Calculated properties

## rhombohedral Ag₈Nb(BC₄N₄)₇(CN)₄ (R3)
r2SCAN meta-GGA results
modulus of elasticity in shear: 3 GPa
elastic modulus (E): 7 GPa

## tetragonal Sr₈Sb₄OF₂ (I4/mmm)
r2SCAN+rVV10 results
modulus of elasticity in shear: 30 GPa
elastic modulus (E): 74 GPa

## CaNi2Si (P63/mmc)
r2SCAN meta-GGA results
modulus of elasticity in shear: 43 GPa
elastic modulus (E): 112 GPa

## Ni2CoV3(PO4)6 (R3)
r2SCAN+U results
modulus of elasticity in shear: 58 GPa
elastic modulus (E): 154 GPa

## tetragonal NaPrO₂ (I4₁/amd)
r2SCAN meta-GGA results
modulus of elasticity in shear: 43 GPa
elastic modulus (E): 110 GPa

## tetragonal Rb₂ZnGeTe₄ (I-42m)
r2SCAN meta-GGA results
modulus of elasticity in shear: 11 GPa
elastic modulus (E): 28 GPa

## K2NiF4-type dicalcium silicate (I4/mmm)
r2SCAN meta-GGA results
modulus of elasticity in shear: 112 GPa
elastic modulus (E): 276 GPa
lab value: Ca2SiO4 (phase not stated): Young's modulus = 140 GPa

## orthorhombic Ta₅B₆ (Cmmm)
r2SCAN meta-GGA results
modulus of elasticity in shear: 228 GPa
elastic modulus (E): 549 GPa

## FeB-type hafnium monoboride
r2SCAN meta-GGA results
modulus of elasticity in shear: 175 GPa
elastic modulus (E): 407 GPa

## RbBa4Sb3O (I4/mcm)
r2SCAN+rVV10 results
modulus of elasticity in shear: 18 GPa
elastic modulus (E): 45 GPa

## tetragonal NaZnAs (P4/nmm)
r2SCAN meta-GGA results
modulus of elasticity in shear: 25 GPa
elastic modulus (E): 64 GPa

## tetragonal Zr₃S (P4₂/n)
r2SCAN meta-GGA results
modulus of elasticity in shear: 60 GPa
elastic modulus (E): 156 GPa

## monoclinic IrB₂₆N₂₇ (Cm)
r2SCAN+rVV10 results
modulus of elasticity in shear: 94 GPa
elastic modulus (E): 231 GPa

## spinel cobalt ferrite (Fd-3m)
r2SCAN+U results
modulus of elasticity in shear: 71 GPa
elastic modulus (E): 190 GPa

## orthorhombic Fe₃Ga₂Ge₄ (Cmcm)
r2SCAN meta-GGA results
modulus of elasticity in shear: 65 GPa
elastic modulus (E): 163 GPa

## monoclinic BaNbMo₂Te₃ (P2₁/m)
r2SCAN meta-GGA results
modulus of elasticity in shear: 30 GPa
elastic modulus (E): 75 GPa

## monoclinic BaIn₂P₂ (P2₁/m)
r2SCAN meta-GGA results
modulus of elasticity in shear: 29 GPa
elastic modulus (E): 71 GPa

## BaMg6Hg2 (P4/mmm)
r2SCAN meta-GGA results
modulus of elasticity in shear: 18 GPa
elastic modulus (E): 46 GPa

## La5Bi3 (P63/mcm)
r2SCAN meta-GGA results
modulus of elasticity in shear: 27 GPa
elastic modulus (E): 70 GPa

## rhombohedral potassium niobate (R3m)
r2SCAN meta-GGA results
modulus of elasticity in shear: 41 GPa
elastic modulus (E): 111 GPa

## rhombohedral Rb₃KCdCl₆ (R-3c)
r2SCAN+rVV10 results
modulus of elasticity in shear: 12 GPa
elastic modulus (E): 29 GPa

## tetragonal Al₂AsP (P-4m2)
r2SCAN+rVV10 results
modulus of elasticity in shear: 48 GPa
elastic modulus (E): 121 GPa

## cubic potassium aluminate (KAlO₂) (Fd-3m)
r2SCAN meta-GGA results
modulus of elasticity in shear: 41 GPa
elastic modulus (E): 108 GPa

## cubic SrMgCu₄ (F-43m)
r2SCAN meta-GGA results
modulus of elasticity in shear: 21 GPa
elastic modulus (E): 58 GPa

## cubic LaCu₃Ni₄O₁₂ (Im-3)
r2SCAN meta-GGA results
modulus of elasticity in shear: 98 GPa
elastic modulus (E): 255 GPa

## YIn3S6 (P21/m)
r2SCAN+rVV10 results
modulus of elasticity in shear: 32 GPa
elastic modulus (E): 85 GPa

## orthorhombic Na₃MnO₄ (Pmn2₁)
r2SCAN+U results
modulus of elasticity in shear: 16 GPa
elastic modulus (E): 43 GPa

## tetragonal Hf₃Zr₂Si₄ (P4₁2₁2)
r2SCAN meta-GGA results
modulus of elasticity in shear: 96 GPa
elastic modulus (E): 237 GPa

## CdZnSn2Sb4 (I-4)
r2SCAN+rVV10 results
modulus of elasticity in shear: 23 GPa
elastic modulus (E): 60 GPa

## NdCu3Fe4O12 (Im-3)
r2SCAN+U results
modulus of elasticity in shear: 104 GPa
elastic modulus (E): 268 GPa

## orthorhombic Ca₂Zn₃Ga₅ (Ibam)
r2SCAN+rVV10 results
modulus of elasticity in shear: 39 GPa
elastic modulus (E): 99 GPa

## orthorhombic Ca₃Ag₃Zn₈ (Immm)
r2SCAN+rVV10 results
modulus of elasticity in shear: 30 GPa
elastic modulus (E): 78 GPa